Relaxed structures from a DFT study of an ordered monolayer of the alkyne C20H38 (R-C≡CH → RCC* + ½ H2, R = octadecyl) on bare Ir(111)

They can include metastable forms, forms that only their symmetry keeps from distorting, and reference structures, such as a clean host or a free molecule. Many lattices were held, and may come from another functional. Learned potentials proposed many of the starting structures, and made any amorphous part.

A slab (20 C, 37 H and 12 Ir atoms), relaxed in rev-vdW-DF2 with the first 6 atoms held:
69
Lattice="-4.0664 -2.3477 0 0 -4.6954 0 0 0 54" pbc="T T F"
Ir -2.711 -3.13 1
Ir 0 -3.13 1
Ir -1.355 -0.783 1
Ir -1.355 -3.913 3.214
Ir -2.711 -1.565 3.214
Ir 0 -1.565 3.214
Ir -1.344 -2.346 5.384
Ir -2.705 -4.688 5.458
Ir -4.051 -2.35 5.455
Ir -4.052 -5.49 7.672
Ir -1.356 -5.466 7.675
Ir -2.746 -3.153 7.733
C -1.241 -2.287 9.052
C -2.265 -2.906 9.684
H -2.978 -4.362 11.012
C -2.814 -3.264 11
H -3.836 -2.835 11.068
H -0.952 -3.27 12.113
C -1.962 -2.826 12.201
H -1.82 -1.728 12.165
C -2.596 -3.227 13.535
H -2.732 -4.327 13.558
H -3.617 -2.799 13.596
H -0.777 -3.228 14.718
H -1.653 -1.693 14.742
C -1.795 -2.792 14.764
H -2.604 -4.291 16.103
C -2.463 -3.191 16.082
H -3.483 -2.759 16.118
H -0.672 -3.194 17.306
C -1.69 -2.757 17.33
H -1.546 -1.658 17.309
C -2.385 -3.151 18.634
H -3.408 -2.724 18.646
H -2.52 -4.251 18.661
H -0.621 -3.139 19.895
C -1.64 -2.701 19.892
H -1.494 -1.602 19.859
H -2.494 -4.177 21.229
C -2.36 -3.077 21.188
H -3.383 -2.651 21.174
H -1.497 -1.509 22.41
H -0.617 -3.041 22.477
C -1.637 -2.608 22.453
C -2.376 -2.974 23.741
H -3.396 -2.542 23.713
H -2.517 -4.073 23.783
H -0.646 -2.942 25.046
C -1.665 -2.507 25.012
H -1.522 -1.409 24.972
H -2.555 -3.973 26.334
C -2.416 -2.873 26.293
H -3.437 -2.444 26.254
H -1.578 -1.306 27.532
H -0.698 -2.836 27.612
C -1.718 -2.405 27.57
C -2.478 -2.774 28.844
H -3.495 -2.334 28.805
H -2.627 -3.872 28.876
C -1.778 -2.321 30.125
H -1.63 -1.223 30.097
H -0.76 -2.759 30.163
H -2.693 -3.792 31.418
C -2.537 -2.697 31.399
H -3.549 -2.251 31.363
H -0.822 -2.717 32.75
C -1.821 -2.255 32.675
H -1.681 -1.161 32.694
H -2.388 -2.536 33.577

A slab (20 C, 37 H and 12 Ir atoms), relaxed in rev-vdW-DF2 with the first 6 atoms held:
69
Lattice="-4.0664 -2.3477 0 0 -4.6954 0 0 0 54" pbc="T T F"
Ir -2.711 -3.13 1
Ir 0 -3.13 1
Ir -1.355 -0.783 1
Ir -1.355 -3.913 3.214
Ir -2.711 -1.565 3.214
Ir 0 -1.565 3.214
Ir -2.709 -4.706 5.384
Ir -4.059 -2.36 5.456
Ir -1.36 -2.356 5.454
Ir -2.712 -3.091 7.72
Ir -0.018 -3.139 7.677
Ir -1.339 -0.79 7.673
C -2.698 -4.824 9.048
C -2.738 -3.622 9.668
C -2.821 -2.946 10.968
H -3.751 -2.338 10.969
H -2.005 -2.195 11.016
H -3.627 -4.588 12.132
H -1.86 -4.491 12.145
C -2.78 -3.877 12.185
C -2.828 -3.097 13.498
H -3.743 -2.471 13.52
H -1.978 -2.386 13.53
H -3.641 -4.691 14.723
H -1.875 -4.605 14.726
C -2.791 -3.981 14.745
C -2.83 -3.176 16.044
H -3.752 -2.561 16.065
H -1.988 -2.454 16.052
H -3.622 -4.744 17.312
H -1.856 -4.664 17.28
C -2.769 -4.036 17.306
C -2.781 -3.212 18.594
H -3.685 -2.571 18.611
H -1.919 -2.515 18.589
H -1.832 -4.7 19.848
H -3.598 -4.761 19.869
C -2.738 -4.062 19.863
C -2.749 -3.233 21.147
H -1.889 -2.533 21.14
H -3.655 -2.594 21.164
H -3.575 -4.764 22.436
H -1.809 -4.734 22.393
C -2.704 -4.08 22.419
C -2.686 -3.247 23.7
H -3.578 -2.59 23.724
H -1.812 -2.565 23.682
H -3.518 -4.77 24.996
H -1.751 -4.746 24.953
C -2.644 -4.088 24.975
H -1.75 -2.566 26.23
C -2.623 -3.249 26.253
H -3.517 -2.593 26.276
H -1.686 -4.744 27.508
C -2.578 -4.086 27.531
H -3.453 -4.767 27.556
C -2.553 -3.242 28.805
H -3.444 -2.583 28.825
H -1.678 -2.563 28.778
H -3.391 -4.745 30.118
H -1.625 -4.738 30.067
C -2.511 -4.072 30.087
H -1.595 -2.555 31.326
C -2.478 -3.222 31.358
H -3.359 -2.552 31.368
C -2.449 -4.057 32.637
H -3.339 -4.706 32.706
H -1.561 -4.711 32.664
H -2.427 -3.423 33.537

A slab (20 C, 37 H and 12 Ir atoms), relaxed in rev-vdW-DF2 with the first 6 atoms held:
69
Lattice="-4.0664 -2.3477 0 0 -4.6954 0 0 0 54" pbc="T T F"
Ir -2.711 -3.13 1
Ir 0 -3.13 1
Ir -1.355 -0.783 1
Ir -1.355 -3.913 3.214
Ir -2.711 -1.565 3.214
Ir 0 -1.565 3.214
Ir -1.366 -2.351 5.447
Ir -0.004 -0.002 5.386
Ir -2.716 -4.688 5.462
Ir -4.065 -5.483 7.67
Ir -2.674 -3.166 7.745
Ir -1.378 -0.804 7.671
C -0.101 -4.607 9.053
C -3.27 -3.074 9.665
H -2.055 -4.294 10.891
C -3.022 -3.763 10.944
H -3.796 -4.556 11.037
H -2.259 -2.098 12.113
H -4.021 -6.959 12.156
C -3.077 -2.841 12.174
H -3.816 -4.359 13.525
H -2.054 -4.245 13.468
C -2.978 -3.633 13.478
H -3.902 -6.827 14.739
C -2.993 -2.766 14.737
H -2.135 -2.063 14.714
H -3.808 -4.286 16.044
H -2.042 -4.231 16.016
C -2.946 -3.589 16.025
H -3.85 -6.792 17.309
C -2.952 -2.745 17.3
H -2.083 -2.057 17.291
H -3.792 -4.273 18.584
H -2.026 -4.24 18.564
C -2.922 -3.587 18.577
H -3.817 -6.798 19.876
C -2.922 -2.756 19.861
H -2.05 -2.072 19.856
H -3.767 -4.29 21.135
H -2 -4.261 21.114
C -2.894 -3.606 21.131
H -3.787 -6.822 22.438
C -2.893 -2.782 22.419
H -2.02 -2.099 22.418
H -3.738 -4.322 23.686
H -1.971 -4.294 23.665
C -2.865 -3.638 23.685
H -3.756 -6.857 24.995
C -2.863 -2.818 24.975
H -1.989 -2.136 24.975
H -3.709 -4.357 26.242
H -1.943 -4.332 26.22
C -2.836 -3.675 26.241
C -2.83 -2.854 27.53
H -1.956 -2.172 27.528
H -3.723 -2.197 27.552
H -3.673 -4.395 28.797
H -1.907 -4.367 28.772
C -2.8 -3.712 28.795
C -2.794 -2.893 30.086
H -3.688 -2.238 30.111
H -1.922 -2.21 30.084
H -3.63 -4.439 31.346
H -1.866 -4.403 31.322
C -2.761 -3.753 31.35
C -2.76 -2.928 32.636
H -3.664 -2.3 32.706
H -1.887 -2.254 32.674
H -2.727 -3.569 33.531

A slab (40 C, 74 H and 28 Ir atoms), relaxed in rev-vdW-DF2 with the first 14 atoms held:
142
Lattice="-9.4882 -2.3477 0 0 -4.6954 0 0 0 54" pbc="T T F"
Ir -6.777 -5.478 1
Ir -4.066 -5.478 1
Ir -8.133 -3.13 1
Ir -5.422 -3.13 1
Ir -2.711 -3.13 1
Ir 0 -3.13 1
Ir -1.355 -0.783 1
Ir -8.133 -6.261 3.214
Ir -6.777 -3.913 3.214
Ir -4.066 -3.913 3.214
Ir -1.355 -3.913 3.214
Ir -5.422 -1.565 3.214
Ir -2.711 -1.565 3.214
Ir 0 -1.565 3.214
Ir -9.48 -7.038 5.391
Ir -5.424 -4.695 5.395
Ir -2.703 -4.693 5.433
Ir -4.068 -2.338 5.427
Ir -1.355 -2.341 5.408
Ir -8.127 -4.702 5.472
Ir -6.771 -2.355 5.458
Ir -2.693 -3.078 7.572
Ir -6.795 -5.513 7.684
Ir -8.101 -3.156 7.715
Ir -5.378 -3.158 7.701
Ir -0.014 -3.127 7.69
Ir -1.393 -0.8 7.685
Ir -4.019 -5.482 7.758
C -5.636 -4.927 9.122
C -0.135 -4.587 9.051
C -4.55 -4.169 9.427
C -8.792 -3.147 9.622
H -3.061 -2.896 10.216
C -3.812 -3.615 10.596
H -7.924 -4.751 10.662
H -2.484 -5.303 10.864
C -8.443 -3.806 10.89
H -6.749 -2.463 11.083
H -4.526 -3.016 11.195
C -3.097 -4.632 11.495
H -9.363 -4.047 11.457
C -7.517 -2.909 11.742
H -1.424 -3.351 11.919
H -3.837 -5.265 12.022
H -8.1 -2.068 12.161
H -6.219 -4.499 12.405
C -2.21 -3.882 12.493
C -6.846 -3.706 12.859
H -2.808 -3.09 12.988
H -0.945 -0.844 13.1
H -5.254 -2.274 13.188
H -7.616 -4.234 13.456
C -1.549 -4.74 13.57
C -5.992 -2.844 13.788
H -9.393 -5.724 13.894
H -2.327 -5.259 14.164
H -6.631 -2.083 14.277
H -4.622 -4.419 14.361
C -0.666 -3.906 14.501
C -5.257 -3.656 14.854
H -1.281 -3.112 14.968
H -8.822 -3.147 15.133
H -3.653 -2.242 15.18
H -5.995 -4.223 15.455
C -9.451 -2.361 15.595
C -4.398 -2.799 15.782
H -7.848 -5.634 15.9
H -0.718 -0.55 16.203
H -5.033 -2.028 16.262
H -3.042 -4.378 16.385
C -8.589 -6.186 16.512
C -3.675 -3.604 16.862
H -9.224 -5.41 16.983
H -7.221 -3.052 17.129
H -2.071 -2.187 17.178
H -4.421 -4.157 17.467
C -7.858 -2.278 17.6
C -2.816 -2.74 17.785
H -6.263 -5.542 17.901
H -8.599 -2.83 18.212
H -3.45 -1.966 18.259
H -1.459 -4.315 18.399
C -7.002 -6.095 18.514
C -2.091 -3.536 18.87
H -7.64 -5.322 18.985
H -5.632 -2.961 19.13
H -0.486 -2.118 19.173
H -2.836 -4.084 19.481
C -6.269 -2.186 19.601
C -1.23 -2.666 19.786
H -4.669 -5.454 19.903
H -7.009 -2.738 20.215
H -1.863 -1.889 20.256
H -9.363 -6.587 20.403
C -5.411 -6.005 20.515
C -0.503 -3.458 20.873
H -6.047 -5.23 20.985
H -4.048 -2.876 21.135
H -8.38 -4.391 21.168
H -1.248 -4.001 21.488
C -4.682 -2.098 21.604
C -9.125 -4.935 21.783
H -3.075 -5.376 21.905
H -5.426 -2.646 22.217
H -0.266 -1.806 22.254
H -7.779 -6.516 22.401
C -3.822 -1.224 22.518
C -8.402 -5.729 22.871
H -4.454 -5.138 22.982
H -2.477 -2.8 23.149
H -6.772 -4.335 23.172
H -9.15 -6.266 23.487
C -3.102 -2.012 23.612
C -7.529 -4.867 23.783
H -1.473 -0.617 23.899
H -8.15 -4.076 24.246
H -3.851 -2.546 24.23
H -6.207 -1.766 24.412
C -2.231 -1.14 24.517
C -6.826 -5.67 24.877
H -2.851 -5.037 24.969
H -5.18 -4.303 25.203
H -0.922 -2.736 25.17
H -7.587 -6.202 25.481
C -1.523 -1.924 25.623
C -5.955 -4.822 25.802
H -9.349 -2.916 25.869
H -6.568 -4.022 26.259
H -2.281 -2.426 26.257
H -4.676 -1.746 26.442
C -0.622 -1.059 26.505
C -5.278 -5.638 26.904
H -1.219 -4.937 26.948
H -8.812 -5.019 27.201
H -3.602 -4.285 27.25
H -6.056 -6.15 27.503
C -9.421 -4.198 27.616
C -4.395 -4.795 27.823
H -8.757 -3.558 28.219
H -4.984 -4.017 28.336
H -0.673 -2.3 28.298
H -3.906 -5.41 28.594

A slab (40 C, 74 H and 28 Ir atoms), relaxed in rev-vdW-DF2 with the first 14 atoms held:
142
Lattice="-9.4882 -2.3477 0 0 -4.6954 0 0 0 54" pbc="T T F"
Ir -6.777 -5.478 1
Ir -4.066 -5.478 1
Ir -8.133 -3.13 1
Ir -5.422 -3.13 1
Ir -2.711 -3.13 1
Ir 0 -3.13 1
Ir -1.355 -0.783 1
Ir -8.133 -6.261 3.214
Ir -6.777 -3.913 3.214
Ir -4.066 -3.913 3.214
Ir -1.355 -3.913 3.214
Ir -5.422 -1.565 3.214
Ir -2.711 -1.565 3.214
Ir 0 -1.565 3.214
Ir -5.426 -4.7 5.395
Ir -2.716 -4.699 5.427
Ir -6.775 -2.351 5.429
Ir -4.082 -2.351 5.431
Ir -1.36 -2.353 5.435
Ir -0.002 -0.005 5.416
Ir -8.151 -4.701 5.457
Ir -8.123 -3.106 7.609
Ir -6.815 -5.487 7.679
Ir -4.052 -5.499 7.67
Ir -5.411 -3.098 7.704
Ir -2.709 -3.09 7.668
Ir -1.378 -0.774 7.676
Ir -9.4 -5.405 7.855
C -5.428 -4.833 9.027
C -1.476 -4.027 9.047
C -5.474 -3.623 9.638
C -0.593 -3.246 9.73
H -3.745 -1.777 10.596
H -6.268 -2.053 10.759
C -5.574 -2.903 10.908
H -8.517 -3.502 10.97
C -0.534 -2.702 11.103
H -1.361 -1.962 11.16
C -4.23 -2.343 11.412
H -7.883 -5.081 11.467
C -8.735 -4.387 11.599
H -6.005 -3.563 11.678
H -3.556 -3.181 11.668
H -0.825 -3.52 11.797
H -5.114 -5.297 12.309
H -2.603 -5.059 12.54
C -4.475 -1.449 12.623
C -8.896 -3.994 13.077
H -7.514 -2.332 13.136
H -0.31 -1.014 13.179
C -3.214 -0.912 13.286
H -5.064 -2.001 13.379
H -6.8 -3.878 13.628
H -2.589 -1.758 13.631
H -9.107 -4.911 13.667
C -7.715 -3.258 13.709
H -4.109 -3.819 14.106
C -3.533 -4.693 14.466
H -1.619 -3.684 14.534
H -6.662 -5.844 15.177
H -4.205 -5.227 15.166
C -2.302 -4.214 15.227
C -7.935 -2.894 15.182
H -8.879 -2.324 15.282
H -1.737 -5.093 15.596
H -5.839 -2.635 15.672
H -8.073 -3.821 15.774
C -6.789 -2.072 15.777
H -3.186 -2.411 16.032
C -2.642 -3.302 16.402
H -0.708 -2.339 16.51
H -3.344 -3.824 17.08
C -6.986 -6.385 17.246
H -5.775 -4.594 17.175
C -1.413 -2.858 17.19
H -7.949 -5.851 17.36
H -0.874 -3.753 17.558
H -4.891 -1.346 17.678
C -5.857 -5.51 17.795
H -7.071 -2.608 17.859
H -2.274 -1.048 18.006
C -1.741 -1.948 18.371
H -9.285 -3.356 18.477
H -2.449 -2.465 19.048
H -4.851 -3.303 19.156
C -0.504 -1.523 19.158
C -6.039 -5.108 19.26
H -7.009 -4.588 19.381
H -9.461 -4.775 19.517
H -3.945 -4.732 19.667
C -4.916 -4.212 19.786
H -6.103 -6.02 19.886
H -1.347 -4.407 19.988
C -0.815 -0.616 20.345
H -8.354 -6.725 20.44
H -1.519 -1.131 21.027
C -9.057 -2.546 21.123
H -3.911 -1.989 21.137
C -5.093 -3.799 21.248
H -6.065 -3.282 21.37
H -8.526 -3.452 21.476
H -3 -3.415 21.648
C -3.972 -2.897 21.768
H -5.152 -4.707 21.881
H -0.403 -3.083 21.963
C -9.362 -6.338 22.316
H -7.411 -5.405 22.418
H -0.578 -4.506 22.997
C -8.116 -5.923 23.098
H -2.959 -5.379 23.129
C -4.15 -2.488 23.23
H -7.586 -2.135 23.449
H -5.121 -1.968 23.351
H -2.058 -2.115 23.644
C -3.028 -1.593 23.757
H -8.951 -4.114 23.937
H -4.215 -3.398 23.859
C -8.427 -5.023 24.292
H -6.478 -4.09 24.424
H -9.141 -5.541 24.962
C -7.19 -4.616 25.091
H -2.004 -4.09 25.137
C -3.217 -1.186 25.219
H -4.183 -5.351 25.33
H -6.664 -5.525 25.441
H -1.126 -0.838 25.654
C -2.091 -5.001 25.761
H -3.298 -2.096 25.844
H -8.031 -2.815 25.936
C -7.511 -3.724 26.291
H -5.542 -2.799 26.461
H -8.229 -4.248 26.95
C -6.271 -3.331 27.094
C -2.287 -4.595 27.222
H -1.019 -2.822 27.171
H -3.24 -4.043 27.32
H -5.767 -4.223 27.501
H -0.184 -4.292 27.722
C -1.14 -3.743 27.765
H -2.4 -0.81 27.84
H -6.524 -2.673 27.94
H -1.31 -3.448 28.811

A slab (40 C, 74 H and 28 Ir atoms), relaxed in rev-vdW-DF2 with the first 14 atoms held:
142
Lattice="-9.4882 -2.3477 0 0 -4.6954 0 0 0 54" pbc="T T F"
Ir -6.777 -5.478 1
Ir -4.066 -5.478 1
Ir -8.133 -3.13 1
Ir -5.422 -3.13 1
Ir -2.711 -3.13 1
Ir 0 -3.13 1
Ir -1.355 -0.783 1
Ir -8.133 -6.261 3.214
Ir -6.777 -3.913 3.214
Ir -4.066 -3.913 3.214
Ir -1.355 -3.913 3.214
Ir -5.422 -1.565 3.214
Ir -2.711 -1.565 3.214
Ir 0 -1.565 3.214
Ir -9.481 -7.038 5.39
Ir -5.424 -4.695 5.395
Ir -2.704 -4.692 5.433
Ir -4.069 -2.337 5.426
Ir -1.356 -2.341 5.407
Ir -8.127 -4.702 5.471
Ir -6.772 -2.355 5.458
Ir -2.695 -3.077 7.57
Ir -6.797 -5.513 7.684
Ir -8.104 -3.155 7.714
Ir -5.38 -3.158 7.701
Ir -0.017 -3.126 7.687
Ir -1.395 -0.8 7.683
Ir -4.021 -5.481 7.757
C -0.14 -4.584 9.048
C -5.645 -4.925 9.125
C -4.554 -4.174 9.427
C -8.798 -3.145 9.618
H -3.054 -2.911 10.209
C -3.816 -3.615 10.595
H -7.931 -4.744 10.667
H -2.512 -5.316 10.893
C -8.452 -3.797 10.889
H -6.756 -2.453 11.075
H -4.526 -2.998 11.181
C -3.119 -4.628 11.511
H -9.371 -4.035 11.459
C -7.528 -2.894 11.735
H -1.438 -3.358 11.927
H -3.87 -5.245 12.042
H -8.112 -2.049 12.144
H -6.243 -4.485 12.418
C -2.229 -3.878 12.505
C -6.865 -3.682 12.862
H -2.821 -3.077 12.992
H -0.973 -0.841 13.128
H -5.265 -2.256 13.18
H -7.641 -4.197 13.463
C -1.575 -4.73 13.59
C -6.009 -2.816 13.782
H -9.411 -5.721 13.906
H -2.356 -5.24 14.187
H -6.644 -2.047 14.263
H -4.654 -4.397 14.374
C -0.688 -3.895 14.516
C -5.283 -3.623 14.857
H -1.298 -3.093 14.978
H -8.854 -3.14 15.157
H -3.671 -2.218 15.174
H -6.028 -4.177 15.463
C -9.477 -2.346 15.615
C -4.42 -2.766 15.779
H -7.862 -5.633 15.911
H -0.747 -0.527 16.226
H -5.049 -1.988 16.254
H -3.077 -4.351 16.39
C -8.61 -6.173 16.527
C -3.703 -3.569 16.862
H -9.237 -5.388 16.992
H -7.257 -3.049 17.157
H -2.088 -2.165 17.172
H -4.453 -4.113 17.471
C -7.886 -2.263 17.62
C -2.84 -2.707 17.78
H -6.276 -5.543 17.913
H -8.633 -2.802 18.237
H -3.468 -1.924 18.247
H -1.5 -4.29 18.406
C -7.023 -6.083 18.528
C -2.126 -3.503 18.871
H -7.653 -5.299 18.991
H -5.672 -2.958 19.162
H -0.511 -2.097 19.174
H -2.879 -4.041 19.482
C -6.301 -2.172 19.624
C -1.262 -2.636 19.785
H -4.689 -5.454 19.918
H -7.05 -2.71 20.24
H -1.89 -1.851 20.25
H -9.414 -6.567 20.415
C -5.439 -5.992 20.533
C -0.548 -3.429 20.878
H -6.068 -5.207 20.993
H -8.412 -4.378 21.171
H -4.093 -2.869 21.173
H -1.3 -3.961 21.494
C -4.721 -2.081 21.632
C -9.166 -4.909 21.786
H -3.103 -5.37 21.925
H -5.472 -2.616 22.247
H -0.301 -1.77 22.247
H -7.842 -6.5 22.425
C -3.858 -1.205 22.54
C -8.457 -5.7 22.884
H -4.485 -5.109 22.992
H -6.815 -4.32 23.173
H -2.531 -2.787 23.194
H -9.214 -6.221 23.503
C -3.149 -1.987 23.646
C -7.579 -4.837 23.788
H -1.504 -0.61 23.92
H -8.194 -4.035 24.24
H -3.906 -2.505 24.267
H -6.275 -1.742 24.441
C -2.272 -1.113 24.542
C -6.886 -5.632 24.894
H -2.884 -4.995 24.978
H -5.229 -4.274 25.199
H -0.998 -2.723 25.23
H -7.653 -6.146 25.506
C -1.581 -1.888 25.664
C -6.006 -4.779 25.807
H -9.378 -2.912 25.878
H -6.614 -3.969 26.254
H -2.349 -2.358 26.31
H -4.745 -1.709 26.466
C -0.661 -1.023 26.526
C -5.333 -5.585 26.918
H -1.24 -4.877 26.949
H -3.632 -4.255 27.227
H -8.885 -4.994 27.259
H -6.113 -6.075 27.531
C -9.475 -4.15 27.655
C -4.431 -4.738 27.815
H -8.796 -3.51 28.241
H -5.004 -3.938 28.313
H -0.736 -2.219 28.348
H -3.95 -5.344 28.598

A slab (20 C, 37 H and 16 Ir atoms), relaxed in rev-vdW-DF2 with the first 8 atoms held:
73
Lattice="2.7109 4.6954 0 -2.7109 4.6954 0 0 0 54" pbc="T T F"
Ir 0 1.565 1
Ir -1.355 3.913 1
Ir 1.355 3.913 1
Ir 0 6.261 1
Ir 0 3.13 3.214
Ir -1.355 5.478 3.214
Ir 1.356 5.478 3.214
Ir 0 7.826 3.214
Ir 1.346 2.359 5.428
Ir -0.008 4.702 5.406
Ir 2.703 4.702 5.426
Ir 1.334 7.055 5.443
Ir -0.033 1.594 7.588
Ir -1.388 3.928 7.733
Ir 1.392 3.894 7.7
Ir -0.028 6.28 7.741
C 0.292 4.585 9.109
C -0.896 5.143 9.45
H 0.022 1.051 10.408
H -0.935 7.598 10.577
C -1.632 5.56 10.675
C -1.049 6.812 11.345
H -1.632 4.705 11.381
H -0.034 6.592 11.728
H -0.275 2.721 12.07
H 1.21 4.718 12.257
C 0.756 2.617 12.469
C 1.189 3.958 13.062
H 0.695 1.858 13.273
H 2.228 3.884 13.438
H -0.768 4.492 13.811
H 0.67 6.551 14.003
C 0.272 4.429 14.191
C 0.669 5.776 14.794
H 0.252 3.662 14.989
H 1.714 5.719 15.16
H -1.289 6.267 15.576
H 0.141 8.34 15.75
C -0.243 6.217 15.939
C 0.145 7.567 16.543
H -0.237 5.444 16.732
H -1.52 2.821 16.907
H 0.896 3.353 17.325
H -0.399 0.739 17.489
C -0.768 8.005 17.687
C 2.324 4.664 18.285
H -0.757 7.235 18.482
H -2.05 4.622 18.646
H 0.365 5.139 19.071
H -0.937 2.532 19.229
C 1.412 5.102 19.431
C -0.922 1.763 20.025
H 1.428 4.333 20.227
H 0.125 1.725 20.387
H -0.17 6.934 20.814
H -1.473 4.326 20.983
C 0.877 6.894 21.173
C -1.454 3.552 21.774
H 0.892 6.122 21.966
H -0.406 3.512 22.131
H 2.01 4.02 22.569
H 0.697 1.414 22.75
C 0.347 8.674 22.926
C -1.985 5.329 23.534
H 0.364 7.899 23.715
H -0.935 5.291 23.884
H 1.487 5.786 24.35
H 0.183 3.199 24.54
C -0.174 1.051 24.698
C 0.219 2.401 25.299
H -0.144 0.27 25.481
H 1.247 2.371 25.696
H -0.45 2.691 26.124

A slab (20 C, 37 H and 16 Ir atoms), relaxed in rev-vdW-DF2 with the first 8 atoms held:
73
Lattice="2.7109 4.6954 0 -2.7109 4.6954 0 0 0 54" pbc="T T F"
Ir 0 1.565 1
Ir -1.355 3.913 1
Ir 1.355 3.913 1
Ir 0 6.261 1
Ir 0 3.13 3.214
Ir -1.355 5.478 3.214
Ir 1.356 5.478 3.214
Ir 0 7.826 3.214
Ir 1.347 2.359 5.428
Ir -0.008 4.702 5.407
Ir 2.703 4.702 5.426
Ir 1.334 7.055 5.441
Ir -0.034 1.593 7.587
Ir -1.387 3.927 7.731
Ir 1.394 3.894 7.703
Ir -0.03 6.28 7.742
C 0.292 4.578 9.112
C -0.89 5.15 9.449
H 0.02 1.055 10.391
H -0.951 7.601 10.588
C -1.638 5.561 10.671
H -1.647 4.702 11.372
C -1.067 6.812 11.352
H -0.054 6.598 11.743
H -0.3 2.722 12.064
H 1.194 4.71 12.281
C 0.727 2.609 12.471
C 1.165 3.942 13.079
H 0.654 1.843 13.268
H 2.204 3.855 13.456
H -0.791 4.474 13.835
H 0.643 6.533 14.025
C 0.251 4.41 14.211
C 0.65 5.757 14.815
H 0.232 3.642 15.008
H 1.698 5.703 15.173
H -1.305 6.233 15.614
H 0.098 8.322 15.772
C -0.255 6.194 15.967
C 0.124 7.549 16.565
H -0.235 5.423 16.762
H -1.535 2.819 16.914
H 0.88 3.31 17.374
H 2.273 5.411 17.523
C -0.779 7.977 17.722
C 2.304 4.64 18.317
H -0.748 7.206 18.517
H -2.066 4.611 18.666
H 0.349 5.097 19.126
H -0.964 2.5 19.285
C 1.401 5.065 19.475
C -0.935 1.724 20.076
H 1.429 4.291 20.267
H 0.116 1.692 20.426
H -0.18 6.874 20.885
H -1.499 4.277 21.054
C 0.871 6.84 21.234
C -1.466 3.498 21.84
H 0.9 6.064 22.023
H -0.413 3.465 22.186
H 2.003 3.944 22.657
H 0.68 1.349 22.839
C 0.344 8.606 23.004
C -1.993 5.259 23.619
H 0.376 7.825 23.788
H -0.94 5.227 23.961
H 1.482 5.701 24.448
H 0.177 3.118 24.647
C -0.177 0.969 24.791
C 0.213 2.314 25.401
H 2.571 4.876 25.566
H 1.241 2.283 25.799
H -0.457 2.599 26.227

A slab (20 C, 37 H and 16 Ir atoms), relaxed in rev-vdW-DF2 with the first 8 atoms held:
73
Lattice="-5.4218 0 0 0 -4.6954 0 0 0 54" pbc="T T F"
Ir -2.711 -3.13 1
Ir 0 -3.13 1
Ir -4.066 -0.783 1
Ir -1.355 -0.783 1
Ir -4.066 -3.913 3.214
Ir -1.355 -3.913 3.214
Ir -2.711 -1.565 3.214
Ir 0 -1.565 3.214
Ir -4.071 -2.353 5.41
Ir -1.358 -2.35 5.441
Ir -2.716 -0.003 5.399
Ir -0.005 -0.011 5.442
Ir -0.004 -3.123 7.6
Ir -2.721 -3.137 7.666
Ir -4.103 -0.815 7.672
Ir -1.308 -0.826 7.771
C -2.86 -4.561 9.033
C -2.098 -0.824 9.63
H -3.983 -2.5 10.591
H -1.434 -2.498 10.733
C -2.049 -1.594 10.887
C -3.45 -1.971 11.403
H -4.025 -1.048 11.604
H -1.522 -0.976 11.645
H -5.284 -3.84 12.294
H -2.774 -3.745 12.433
C -3.395 -2.852 12.647
C -4.777 -3.302 13.121
H -5.404 -2.413 13.33
H -2.879 -2.317 13.469
H -1.207 -0.488 14.037
H -4.106 -0.389 14.15
C -4.73 -4.194 14.361
C -0.685 -4.64 14.85
H -1.309 -3.75 15.063
H -4.21 -3.654 15.178
H -2.528 -1.821 15.782
H -0.004 -1.724 15.88
C -0.626 -0.833 16.093
C -2.001 -1.278 16.592
H -2.622 -0.386 16.805
H -0.101 -0.29 16.904
H -3.838 -3.157 17.524
H -1.316 -3.055 17.623
C -1.939 -2.164 17.835
C -3.314 -2.61 18.334
H -3.938 -1.72 18.545
H -1.415 -1.62 18.647
H -5.149 -4.489 19.273
H -2.625 -4.384 19.369
C -3.25 -3.494 19.579
C -4.623 -3.941 20.081
H -5.247 -3.051 20.293
H -2.726 -2.947 20.388
H -1.032 -1.128 21.039
H -3.932 -1.019 21.114
C -4.554 -0.127 21.327
C -0.503 -0.571 21.839
H -1.126 -4.374 22.044
H -4.023 -4.275 22.131
H -2.324 -2.452 22.834
H -5.228 -2.332 22.888
C -0.427 -1.439 23.095
C -1.794 -1.877 23.62
H -2.418 -0.983 23.81
H -5.314 -0.881 23.889
H -3.635 -3.731 24.662
H -1.092 -3.612 24.702
C -1.714 -2.718 24.895
C -3.085 -3.145 25.418
H -3.706 -2.268 25.667
H -1.181 -2.142 25.675
H -3 -3.765 26.325
